Computed values

We ran r2SCAN on AgV₃O₈ (P2₁/m, monoclinic) and found that its theoretical density is 4.32 g/cc, its energy relative to competing phases is -9 meV atom⁻¹ and its energy of cohesion is 5.53 eV atom⁻¹.
When NiPd₂Sn₄ (R-3m, rhombohedral) is calculated with linear response in r2SCAN, the electron-phonon mass enhancement parameter λ at the r2SCAN level is 0.33.
When Ba2AlV2F11 (P32) is calculated with r2SCAN+U, the Debye sound velocity is 2.49 km s⁻¹, the fastest elastic wave speed in any crystal direction is 4.95 km s⁻¹, the lowest elastic wave velocity along any direction is 1.86 km s⁻¹, the polycrystalline acoustic impedance is 20.1 MRayl and the amorphous limit of the lattice thermal conductivity at 300 K from the Cahill model is 0.79 W/m-K.
When GaPSe₂S₂ (C2, monoclinic) is calculated with HSEsol, the calculated electronic band gap is 2.66 eV.
When Cu2ZnGeTeS3 (Cm) is calculated with Boltzmann equation in r2SCAN, the off-diagonal share of κ_lat at 300 K with the r2SCAN meta-GGA is 1.74 %, the κph anisotropy ratio (max/min, 300 K, r2SCAN-BTE) is 1.24, the κ_lat along the lowest-conductivity axis (T = 300 K, BTE, r²SCAN) is 6.05 W/m-K, the average frequency-normalised phonon broadening at 300 K at the r2SCAN level is 2.7 % and the average lattice thermal conductivity at 300 K from the Boltzmann transport equation with r2SCAN is 6.69 W/m-K.
We ran r2SCAN on Ti₅O (C2/c, monoclinic) and found that its heat of formation is -1.02 eV atom⁻¹.
We ran r2SCAN on La₄Cu₂F (I4/mmm, tetragonal) and found that its theoretical density is 6.31 g/cc, its energy relative to competing phases is 124 meV atom⁻¹, its energy of cohesion is 4.32 eV atom⁻¹ and its total DOS at the Fermi energy is 0.55 per eV per atom.
We ran HSE06 on Ge2Te3 (C2/c) and found that its calculated minimum vertical gap between the valence and conduction bands is 1.76 eV, its calculated band gap including spin-orbit coupling is 1.42 eV, its theoretical density is 4.47 g/cc and its energy relative to competing phases is 15 meV atom⁻¹.
We ran r2SCAN on ZnSc₄N₃ (P6₃/mmc, hexagonal) and found that its V/N is 13.6 Å³/atom.
We ran r2SCAN+U with independent particles and r2SCAN+U's gap, at long wavelengths on Li₄Mo₃O₈ (C2, monoclinic) and found that its Δn(ω→0) in the IPA is 0.290 and its n(0) (IPA) is 2.21.
We ran a thermal average over PBEsol's bands (fitted to HSE06's, with spin-orbit coupling) on Cd₃BeSe₄ (I-42m, tetragonal) (carriers: holes) and found that its hole transport effective mass m*σ from HSE06 bands is 0.784 m_0.
When cobalt thiogallate (I-4, tetragonal) is calculated with r2SCAN, the bulk modulus B0 is 51 GPa.